r²SCAN predicts that an O atom (of a hydroxyl; neighbours Zn at 1.99 Å (which has 4 O), In at 2.30 Å (6 O), In at 2.46 Å (6 O); H at 0.983 Å; 0.98 Å from the defect) at interstitial H (charge +1; as a hydroxyl; nearest metals Zn at 2.4 Å, Zn at 2.6 Å, In at 2.7 Å, In at 2.9 Å and In at 2.9 Å) in a-InZnO (In:Zn = 2:1) (remark: not checked against measurements; a learned potential made the glass; without the cell's charged background, about 0.2 eV higher per unit of positive charge; with the core hole its sign may differ) has an O 1s binding energy shift without final-state effects, relative to the O average in the defect-free film of 1.17 eV and a change in the atom's initial-state O 1s binding energy on introducing the defect of 1.56 eV.
harmonic transition-state theory on optB88-vdW//rev-vdW-DF2 gives the reaction AlH3(N(CH3)3)* → AlH3* + N(CH3)3* on Al/Ir-terminated IrAl(110) precovered with 6.8 Cl per nm² (1.02 nm² cell) (remark: the same calculation in rev-vdW-DF2 missed its lab check on clean surfaces' barriers; any barrier to entering the layer is left out; may be too fast, as any rise to the separated fragments isn't counted) a base-10 logarithm of the reaction probability per incident gas molecule at 300 °C, if not blocked by the layer of 0.0.